Simulation summary

According to r²SCAN+rVV10 with HSE06 band edges, Cmc21 Ag5SbS4(010) on P4mm BaTiO3(210) has a ΔEv (Ag5SbS4 relative to BaTiO3) of 1.95 eV and a ΔEc (Ag5SbS4 relative to BaTiO3) of 0.145 eV.
At the r²SCAN+rVV10 level, a TiB2 (0001)/cubic TaN (100) junction, fit 2 shows an interfacial work of separation of 4.39 J/m^2, a minimum distance across the interface d_min of 2.23 Å and an interfacial contact potential of 3.07 eV.
At the r²SCAN+rVV10 level, a RbO (011)/ZnSiN2 (100) junction shows an interfacial work of separation of 0.472 J/m^2, a minimum distance across the interface d_min of 1.90 Å and a potential step due to the interface dipole of -2.27 eV.
According to r²SCAN, Ir3Rh/a-HfO2 (remark: a learned potential made the glass; this method failed a lab check: effective work function on HfO₂) has a metal gate effective work function of 4.75 eV.
At the r²SCAN+rVV10 level, a LuMg (100)/InGaN2 (010) [wurtzite (10-10)] junction (remark: this method failed a lab check: work of separation) shows an interfacial work of separation of 3.03 J/m^2.
At the r²SCAN+rVV10 with HSE06 band edges level, Nb (110) on GaS (0001) (remark: this method failed a lab check: a barrier's change between two metals on one substrate) shows an n-type Schottky barrier of 1.26 eV and a p-type Schottky barrier of 1.01 eV.
According to r²SCAN+rVV10, a BaTe (100)/Bi2O3 (10-1) junction has an interfacial work of separation of 0.379 J/m^2, a minimum distance across the interface d_min of 2.60 Å and a potential step due to the interface dipole of 0.390 eV.
According to r²SCAN+rVV10 with HSE06 band edges, a WSi2N4/ZrS3 heterobilayer (remark: this method failed a lab check: barrier for holes) has a ΔEv (ZrS3 relative to WSi2N4) of -0.916 eV.
At the r²SCAN+rVV10 level, I4/mmm Ba4As2O(001) on R-3c NaNO3(10-14) shows an interfacial work of separation of 0.441 J/m^2, a minimum distance across the interface d_min of 2.75 Å and a potential step due to the interface dipole of -0.581 eV.
At the r²SCAN+rVV10 level, a TiO2 (100) (P42/mnm)/Ca2Si (100) junction shows an interfacial work of separation of 1.26 J/m^2, a minimum distance across the interface d_min of 2.26 Å and a potential step due to the interface dipole of 2.86 eV.
According to r²SCAN+rVV10 with HSE06 band edges, Li2O (111)/BiTaO4 (010) has a ΔEv (Li2O relative to BiTaO4) of -0.155 eV and a ΔEc (Li2O relative to BiTaO4) of 2.30 eV.
At the r²SCAN+rVV10 with HSE06 band edges level, cubic C (111)/Si (111), fit 2 shows a ΔEv (C relative to Si) of -0.890 eV and a ΔEc (C relative to Si) of 3.30 eV. Experimentally, C on Si has a Schottky barrier for holes of 0.45 eV (298 K, mechanically exfoliated graphene contact, p-type Si, approximate) and a Schottky barrier for electrons of 0.55 eV (lightly doped n-type, diode saturation current).
At the r²SCAN+rVV10 with HSE06 band edges level, Si (100)/Ba3TiS5 (001) shows a ΔEv (Si relative to Ba3TiS5) of 0.590 eV and a ΔEc (Si relative to Ba3TiS5) of -0.498 eV.
According to r²SCAN with hybrid band edges, a-Si0.5Zr0.5O1.45N0.36/4H-SiC (remark: a learned potential made the glass) has a VBO (barrier for holes) of 1.39 eV.
According to dielectric-dependent PBE0, amorphous Ti0.7Si0.3O2 on GaN (remark: a learned potential made the glass) has a calculated forbidden gap width of the dielectric of 5.90 eV.
According to r²SCAN+rVV10 with HSE06 band edges, SiS2 (010)/InGaSb2 (001) [zincblende (100)] has a ΔEv (SiS2 relative to InGaSb2) of -2.76 eV and a ΔEc (SiS2 relative to InGaSb2) of 1.01 eV.